Relaxed structures from a DFT study of Ge on Al's site at the Sb core of the 30° Shockley partial in AlSb (F-43m)

They can include metastable forms and reference structures, such as a clean host or a free molecule. Learned potentials proposed many of the starting structures, and made any amorphous part.

The defect in the dipole's cell (Al287GeSb288, charge -2, net moment 1 μB), relaxed in r2SCAN:
576
Lattice="23.3494 -21.4254 1.0394 22.1577 21.4254 -0.9375 0 0 17.4789" pbc="T T T"
Sb 13.614 10.249 -0.407
Al 16.154 11.13 -0.267
Al 31.304 11.184 -0.322
Sb 18.726 6.679 -0.218
Sb 26.315 6.68 -0.179
Al 21.254 7.564 -0.179
Al 28.829 7.576 -0.236
Sb 21.234 10.24 -0.191
Sb 28.801 10.25 -0.236
Al 23.76 11.133 -0.183
Sb 16.184 13.813 -0.235
Al 18.724 14.697 -0.154
Al 26.297 14.709 -0.171
Al 26.385 4.006 -0.122
Sb 23.774 13.809 -0.141
Sb 18.791 17.373 -0.059
Sb 26.346 17.384 -0.084
Al 16.431 0.446 0.031
Al 21.331 18.28 -0.029
Sb 13.94 -0.468 0.07
Al 29.269 -3.117 0.249
Al 14.078 -3.122 0.294
Sb 34.464 -3.909 0.414
Al 11.628 -6.632 0.519
Al 34.445 -6.615 0.52
Sb 11.566 -3.949 0.536
Sb 9.136 -7.583 0.656
Al 6.717 -3.142 0.787
Al 37.025 -3.066 0.911
Sb 6.935 -0.466 0.943
Al 4.432 0.45 1.041
Sb 44.871 -0.465 1.183
Al 42.383 0.448 1.242
Sb 4.633 3.129 1.32
Sb 37.19 -0.406 1.371
Al 7.197 4.003 1.393
Sb 7.247 6.688 1.49
Al 37.578 4.081 1.619
Sb 37.621 6.741 1.658
Al 9.798 7.543 1.685
Sb 12.398 3.076 1.794
Sb 35.069 3.262 1.81
Al 32.587 7.635 1.805
Sb 32.568 10.294 1.833
Al 12.344 11.169 1.754
Al 14.934 3.972 1.938
Sb 14.9 6.662 1.859
Sb 30.095 6.687 1.939
Sb 17.429 10.241 1.931
Al 30.157 4.011 2.003
Sb 22.527 6.673 2.012
Al 17.434 7.559 1.952
Al 25.047 7.563 2.006
Sb 25.018 10.237 1.998
Al 19.962 11.129 1.991
Al 27.537 11.132 1.959
Sb 19.984 13.807 2.032
Sb 27.535 13.801 2.003
Sb 32.739 -0.452 2.116
Sb 20.073 3.112 2.056
Sb 27.653 3.112 2.066
Al 22.593 3.999 2.074
Al 22.515 14.703 2.052
Sb 22.573 17.379 2.146
Al 25.105 18.291 2.122
Sb 17.723 -0.454 2.224
Sb 25.305 -0.458 2.212
Al 20.226 0.441 2.206
Al 27.813 0.438 2.176
Ge 12.584 0.36 2.344
Sb 20.398 -18.297 2.4
Al 22.921 -17.394 2.364
Sb 22.994 -14.717 2.444
Al 22.992 -6.689 2.445
Sb 22.93 -4.016 2.368
Al 17.857 -3.125 2.384
Al 25.45 -3.129 2.375
Al 17.974 -13.804 2.507
Al 25.524 -13.825 2.454
Sb 17.98 -11.135 2.532
Sb 25.549 -11.147 2.482
Al 28.084 -10.265 2.528
Al 20.496 -10.248 2.483
Sb 20.473 -7.576 2.461
Sb 28.075 -7.585 2.496
Al 15.415 -6.693 2.536
Sb 15.356 -4.025 2.471
Sb 30.564 -4.011 2.475
Al 33.09 -3.076 2.529
Al 12.928 -10.25 2.649
Al 30.606 -6.689 2.576
Al 35.051 0.723 2.617
Sb 33.167 -11.181 2.682
Sb 12.903 -7.584 2.66
Sb 35.716 -7.557 2.737
Al 10.394 -3.111 2.842
Al 7.889 -6.72 2.87
Al 38.265 -6.702 2.979
Sb 7.906 -4.064 2.959
Sb 38.324 -4.022 3.072
Al 40.888 -3.146 3.174
Sb 3.119 -0.45 3.205
Al 8.141 0.434 3.192
Al 0.617 0.452 3.282
Sb 41.14 -0.476 3.407
Al 38.646 0.398 3.51
Sb 8.454 3.096 3.592
Sb 10.47 -0.613 3.736
Sb 38.8 3.098 3.752
Al 11.044 3.889 3.922
Sb 11.064 6.603 3.904
Al 36.363 7.629 3.854
Al 33.867 4.187 4.005
Sb 33.827 6.826 3.996
Al 13.597 7.538 4.018
Sb 13.61 10.24 3.965
Al 31.307 11.141 4.046
Al 28.83 7.57 4.13
Sb 28.796 10.238 4.132
Al 16.148 11.131 4.104
Sb 16.174 13.817 4.138
Sb 16.252 3.095 4.159
Sb 31.425 3.111 4.174
Al 18.778 3.996 4.221
Al 26.382 3.999 4.244
Sb 18.722 6.672 4.15
Sb 26.317 6.672 4.187
Al 21.25 7.559 4.19
Sb 21.23 10.235 4.177
Al 23.756 11.128 4.187
Sb 23.766 13.803 4.229
Al 18.716 14.698 4.22
Al 26.288 14.703 4.202
Al 31.52 0.415 4.325
Sb 23.872 3.107 4.267
Sb 18.776 17.376 4.322
Sb 26.329 17.378 4.291
Al 21.317 18.283 4.343
Sb 21.525 -0.454 4.392
Sb 29.022 -0.459 4.404
Al 16.489 0.43 4.419
Al 24.029 0.435 4.382
Sb 24.17 -18.293 4.54
Al 21.652 -3.125 4.539
Sb 14.014 -0.505 4.546
Al 19.144 -17.401 4.601
Al 26.713 -17.397 4.55
Sb 26.786 -14.716 4.638
Al 21.735 -13.826 4.636
Sb 24.262 -7.582 4.638
Al 19.204 -6.689 4.643
Sb 19.143 -4.018 4.567
Sb 26.733 -4.025 4.582
Al 29.256 -3.122 4.625
Sb 19.215 -14.722 4.674
Al 29.33 -13.835 4.708
Sb 21.754 -11.148 4.664
Sb 29.361 -11.148 4.728
Al 24.278 -10.258 4.663
Al 16.717 -10.25 4.725
Sb 16.693 -7.584 4.707
Al 26.79 -6.7 4.667
Al 14.109 -3.176 4.684
Sb 14.205 -11.139 4.81
Al 31.902 -10.257 4.843
Sb 31.916 -7.559 4.786
Sb 34.48 -3.908 4.778
Al 11.673 -6.787 4.907
Al 34.45 -6.615 4.886
Sb 11.646 -4.146 4.939
Sb 9.142 -7.627 5.028
Al 6.688 -3.128 5.167
Al 35.107 0.722 5.232
Al 37.062 -3.1 5.259
Sb 6.803 -0.445 5.339
Al 4.329 0.463 5.435
Sb 44.838 -0.459 5.555
Al 42.335 0.446 5.636
Sb 37.416 -0.473 5.718
Sb 4.613 3.135 5.7
Al 7.181 4.003 5.771
Sb 7.239 6.687 5.867
Al 37.602 4.084 5.951
Sb 37.627 6.744 6.015
Sb 35.112 3.238 6.133
Al 9.793 7.538 6.055
Al 12.341 11.167 6.123
Sb 12.383 3.008 6.176
Sb 14.891 6.642 6.228
Al 32.579 7.631 6.213
Sb 32.568 10.285 6.223
Al 14.922 3.948 6.31
Al 30.146 4.01 6.341
Sb 30.087 6.684 6.309
Al 17.427 7.545 6.32
Sb 17.422 10.228 6.297
Al 27.533 11.118 6.329
Sb 20.081 3.112 6.422
Sb 27.644 3.109 6.435
Al 22.599 3.999 6.442
Sb 22.528 6.672 6.38
Al 25.048 7.558 6.372
Sb 25.014 10.23 6.367
Al 19.957 11.118 6.359
Sb 19.978 13.796 6.399
Sb 27.522 13.785 6.372
Al 22.507 14.695 6.421
Sb 32.955 -0.391 6.47
Sb 22.559 17.37 6.512
Al 25.084 18.284 6.493
Sb 17.795 -0.464 6.593
Sb 25.275 -0.463 6.594
Al 20.28 0.443 6.574
Al 27.771 0.436 6.573
Al 22.911 -17.394 6.736
Sb 22.926 -4.018 6.738
Al 25.445 -3.133 6.746
Al 12.611 0.356 6.669
Sb 20.384 -18.298 6.773
Sb 22.989 -14.716 6.815
Al 25.521 -13.823 6.824
Sb 20.471 -7.577 6.831
Al 22.989 -6.691 6.815
Sb 15.4 -4.059 6.849
Sb 30.588 -3.989 6.84
Al 17.889 -3.135 6.755
Al 17.979 -13.803 6.871
Sb 17.98 -11.135 6.901
Sb 25.549 -11.143 6.852
Al 28.085 -10.259 6.903
Al 20.496 -10.248 6.852
Sb 28.083 -7.576 6.868
Al 15.441 -6.726 6.912
Al 30.617 -6.674 6.944
Al 33.12 -3.041 6.886
Al 12.95 -10.324 7.029
Sb 12.955 -7.681 7.044
Sb 33.165 -11.186 7.052
Sb 35.71 -7.557 7.109
Al 7.877 -6.751 7.231
Al 10.402 -3.303 7.17
Sb 7.873 -4.095 7.322
Al 38.257 -6.699 7.359
Sb 38.303 -4.017 7.467
Al 40.863 -3.134 7.553
Sb 3.061 -0.458 7.591
Al 7.985 0.448 7.587
Al 0.584 0.458 7.65
Sb 10.367 -0.692 7.757
Sb 41.047 -0.455 7.813
Al 38.545 0.479 7.961
Sb 8.456 3.088 7.966
Sb 38.778 3.155 8.137
Al 36.372 7.59 8.232
Al 11.058 3.888 8.301
Al 33.864 4.057 8.35
Sb 11.063 6.601 8.273
Sb 13.608 10.238 8.331
Sb 33.853 6.725 8.358
Al 13.598 7.538 8.385
Al 31.299 11.152 8.417
Sb 16.27 3.099 8.524
Sb 31.388 3.134 8.534
Sb 18.726 6.677 8.519
Al 28.827 7.561 8.503
Sb 21.23 10.236 8.548
Sb 28.794 10.231 8.503
Al 16.149 11.123 8.472
Sb 16.178 13.806 8.503
Al 31.602 0.472 8.615
Sb 23.875 3.108 8.639
Al 18.791 4.001 8.587
Al 26.385 4.001 8.617
Sb 26.312 6.673 8.559
Al 21.255 7.561 8.559
Al 23.755 11.126 8.557
Sb 23.761 13.801 8.599
Al 18.717 14.693 8.585
Al 26.282 14.698 8.57
Sb 29.093 -0.45 8.741
Sb 18.778 17.369 8.679
Sb 26.314 17.371 8.658
Al 21.314 18.278 8.711
Sb 14.08 -0.492 8.797
Sb 21.526 -0.456 8.783
Al 16.543 0.435 8.758
Al 24.023 0.436 8.77
Sb 24.162 -18.29 8.911
Al 26.703 -17.388 8.927
Sb 19.153 -4.024 8.948
Al 21.658 -3.128 8.916
Al 19.141 -17.392 8.977
Sb 19.21 -14.714 9.048
Sb 26.781 -14.71 9.011
Al 21.731 -13.821 9.007
Sb 21.752 -11.143 9.036
Al 24.278 -10.254 9.033
Sb 24.263 -7.577 9.008
Al 19.208 -6.695 9.021
Al 26.792 -6.693 9.036
Sb 26.739 -4.016 8.95
Al 14.134 -3.167 9.027
Al 29.266 -3.117 8.988
Al 29.328 -13.841 9.088
Sb 29.36 -11.153 9.101
Al 16.719 -10.267 9.103
Sb 16.702 -7.6 9.093
Sb 14.212 -11.178 9.203
Al 31.899 -10.259 9.212
Sb 31.911 -7.561 9.157
Al 11.694 -6.86 9.247
Sb 34.463 -3.908 9.153
Al 34.443 -6.614 9.259
Sb 11.705 -4.236 9.261
Sb 9.14 -7.622 9.395
Al 6.669 -3.134 9.535
Al 37.025 -3.064 9.65
Sb 6.726 -0.45 9.752
Al 4.267 0.471 9.809
Sb 44.84 -0.466 9.919
Al 42.359 0.45 9.979
Sb 37.195 -0.404 10.11
Sb 4.609 3.135 10.071
Al 7.193 3.973 10.162
Sb 7.242 6.666 10.243
Al 37.578 4.081 10.366
Sb 37.62 6.742 10.413
Al 9.793 7.532 10.427
Sb 12.435 3.053 10.548
Al 32.586 7.623 10.547
Al 12.341 11.165 10.492
Sb 35.069 3.261 10.552
Sb 14.908 6.671 10.595
Sb 32.571 10.279 10.575
Al 14.96 3.987 10.675
Al 30.157 4.006 10.744
Sb 30.094 6.681 10.68
Al 17.442 7.561 10.69
Al 25.049 7.562 10.745
Sb 17.428 10.241 10.67
Sb 25.017 10.235 10.737
Al 19.961 11.127 10.73
Al 27.536 11.125 10.696
Sb 27.532 13.794 10.736
Sb 10.425 -0.686 10.778
Sb 20.081 3.114 10.793
Sb 27.652 3.109 10.807
Al 22.598 4.001 10.812
Sb 22.529 6.674 10.751
Sb 19.977 13.804 10.772
Al 22.505 14.698 10.793
Sb 32.741 -0.45 10.857
Al 27.813 0.437 10.92
Sb 22.553 17.372 10.885
Al 25.077 18.283 10.863
Sb 17.774 -0.457 10.975
Sb 25.305 -0.458 10.959
Al 12.823 0.413 10.956
Al 20.263 0.444 10.953
Sb 20.387 -18.296 11.14
Al 22.909 -17.389 11.106
Sb 22.931 -4.016 11.115
Al 17.886 -3.129 11.126
Al 25.451 -3.129 11.118
Sb 22.987 -14.713 11.184
Al 25.516 -13.82 11.196
Sb 25.545 -11.143 11.222
Al 20.495 -10.249 11.228
Sb 20.473 -7.576 11.21
Sb 28.072 -7.583 11.238
Al 22.992 -6.689 11.189
Sb 15.393 -4.041 11.215
Sb 30.563 -4.009 11.215
Al 17.974 -13.807 11.252
Sb 17.979 -11.138 11.283
Al 28.08 -10.263 11.273
Al 15.433 -6.711 11.278
Al 30.604 -6.686 11.315
Al 33.089 -3.075 11.269
Sb 33.165 -11.189 11.42
Al 12.95 -10.315 11.407
Sb 12.949 -7.669 11.428
Al 10.43 -3.285 11.405
Al 35.055 0.722 11.358
Sb 35.714 -7.559 11.475
Al 7.886 -6.732 11.599
Al 38.263 -6.704 11.718
Sb 7.897 -4.073 11.679
Sb 38.321 -4.024 11.812
Al 40.884 -3.146 11.916
Al 8.192 0.378 11.901
Sb 3.021 -0.459 11.968
Al 0.547 0.459 12.034
Sb 41.14 -0.477 12.156
Al 38.647 0.396 12.256
Sb 8.513 3.043 12.332
Sb 38.799 3.096 12.498
Sb 11.074 6.607 12.639
Al 36.364 7.633 12.616
Al 11.088 3.895 12.679
Al 33.868 4.188 12.748
Sb 33.828 6.827 12.742
Sb 13.612 10.247 12.702
Al 13.605 7.548 12.755
Al 16.151 11.135 12.844
Al 31.311 11.149 12.781
Sb 16.269 3.112 12.898
Sb 31.425 3.113 12.916
Sb 18.73 6.68 12.89
Sb 26.319 6.675 12.928
Al 21.257 7.563 12.929
Al 28.832 7.574 12.87
Sb 21.234 10.239 12.917
Sb 28.8 10.243 12.871
Al 23.759 11.13 12.926
Sb 16.175 13.82 12.878
Al 26.289 14.704 12.935
Sb 23.873 3.109 13.009
Al 18.792 4.004 12.959
Al 26.383 4.001 12.985
Sb 23.768 13.805 12.966
Al 18.717 14.699 12.961
Sb 26.332 17.376 13.016
Sb 29.024 -0.458 13.148
Al 16.489 0.443 13.129
Al 24.029 0.438 13.132
Al 31.522 0.416 13.067
Sb 18.776 17.376 13.064
Al 21.316 18.282 13.09
Sb 14.011 -0.465 13.202
Sb 21.524 -0.451 13.153
Sb 24.155 -18.289 13.281
Al 19.141 -17.401 13.345
Al 26.7 -17.388 13.298
Sb 19.142 -4.012 13.325
Sb 26.733 -4.022 13.325
Al 21.652 -3.123 13.287
Sb 19.214 -14.722 13.42
Sb 26.779 -14.71 13.38
Al 21.732 -13.824 13.38
Sb 21.753 -11.147 13.408
Al 24.277 -10.257 13.406
Sb 24.262 -7.581 13.382
Al 19.203 -6.684 13.394
Al 26.789 -6.697 13.409
Al 14.114 -3.139 13.385
Al 29.257 -3.121 13.366
Al 29.328 -13.842 13.455
Sb 29.361 -11.152 13.467
Al 16.716 -10.244 13.475
Sb 16.691 -7.577 13.466
Sb 31.915 -7.558 13.522
Sb 34.48 -3.909 13.518
Sb 14.205 -11.134 13.595
Al 31.899 -10.255 13.578
Al 11.674 -6.758 13.6
Al 34.449 -6.616 13.625
Sb 11.653 -4.111 13.608
Sb 9.149 -7.616 13.758
Al 6.688 -3.122 13.896
Al 37.062 -3.101 14
Al 35.109 0.722 13.974
Sb 6.791 -0.441 14.052
Al 4.318 0.464 14.13
Sb 44.829 -0.461 14.326
Al 42.329 0.444 14.393
Sb 4.624 3.131 14.426
Sb 37.417 -0.475 14.463
Al 7.21 3.962 14.507
Sb 7.249 6.66 14.597
Al 37.603 4.083 14.699
Sb 37.63 6.743 14.768
Al 9.793 7.546 14.785
Sb 12.431 3.059 14.928
Sb 35.112 3.238 14.875
Al 12.342 11.169 14.862
Sb 10.288 -0.601 14.957
Al 14.949 3.991 15.048
Sb 14.909 6.676 14.966
Al 32.581 7.648 14.953
Sb 17.432 10.244 15.037
Sb 32.567 10.306 14.965
Al 30.148 4.018 15.081
Sb 22.53 6.675 15.121
Sb 30.091 6.695 15.051
Al 17.443 7.564 15.059
Al 25.05 7.564 15.113
Sb 25.02 10.237 15.106
Al 19.966 11.128 15.099
Al 27.538 11.131 15.066
Sb 19.988 13.805 15.139
Sb 27.534 13.8 15.105
Sb 32.957 -0.391 15.211
Sb 20.079 3.116 15.165
Sb 27.645 3.114 15.176
Al 22.598 4 15.184
Al 22.518 14.702 15.161
Al 25.11 18.288 15.229
Sb 25.276 -0.46 15.341
Sb 17.734 -0.446 15.348
Al 12.661 0.397 15.343
Al 20.238 0.444 15.319
Al 27.772 0.44 15.316
Sb 22.579 17.377 15.251
Sb 20.383 -18.3 15.515
Al 22.909 -17.394 15.48
Sb 22.926 -4.016 15.484
Al 17.86 -3.117 15.499
Al 25.444 -3.13 15.489
Sb 22.989 -14.716 15.557
Al 17.979 -13.8 15.616
Al 25.52 -13.823 15.569
Sb 17.98 -11.131 15.648
Sb 25.551 -11.143 15.593
Al 28.086 -10.257 15.64
Al 20.496 -10.246 15.597
Sb 20.471 -7.574 15.578
Sb 28.084 -7.575 15.606
Al 22.989 -6.689 15.559
Sb 15.358 -4.015 15.59
Sb 30.59 -3.989 15.58
Al 33.121 -3.042 15.627
Al 15.415 -6.684 15.651
Al 30.619 -6.674 15.683
Sb 33.164 -11.179 15.784
Al 12.929 -10.239 15.787
Sb 12.903 -7.571 15.812
Sb 35.711 -7.556 15.848
Al 10.384 -3.1 15.763
Al 7.888 -6.722 15.959
Sb 7.908 -4.068 16.036
Al 38.258 -6.699 16.1
Sb 38.305 -4.017 16.209
Al 8.221 0.412 16.23
Al 40.866 -3.136 16.297
Sb 3.124 -0.455 16.335
Al 0.631 0.453 16.399
Sb 41.048 -0.458 16.567
Al 38.546 0.475 16.707
Sb 8.49 3.074 16.706
Sb 38.782 3.149 16.878
Al 11.06 3.929 17.028
Sb 11.068 6.633 17.003
Al 36.364 7.617 16.97
Al 33.864 4.064 17.089
Sb 33.852 6.734 17.097
Al 13.605 7.551 17.126
Sb 16.259 3.113 17.268
Sb 31.389 3.138 17.273
Al 18.785 4.002 17.33
Al 31.604 0.475 17.353
Sb 23.873 3.111 17.381
Sb 21.505 -0.453 17.52
Sb 29.097 -0.449 17.48
Al 24.008 0.438 17.508
Sb 24.175 -18.292 17.646
Al 19.144 -17.394 17.719
Al 26.718 -17.396 17.659
Sb 26.789 -14.716 17.748
Al 21.734 -13.822 17.749
Sb 24.267 -7.578 17.748
Sb 19.133 -4.015 17.687
Sb 26.742 -4.016 17.69
Al 21.644 -3.124 17.655
Sb 19.214 -14.716 17.788
Al 29.335 -13.842 17.81
Sb 29.363 -11.153 17.832
Sb 21.757 -11.145 17.775
Al 24.281 -10.255 17.773
Al 16.711 -10.248 17.839
Sb 16.683 -7.579 17.826
Al 19.196 -6.687 17.759
Al 26.795 -6.693 17.775
Sb 14.198 -11.142 17.939
Al 31.902 -10.259 17.949
Sb 31.913 -7.561 17.895
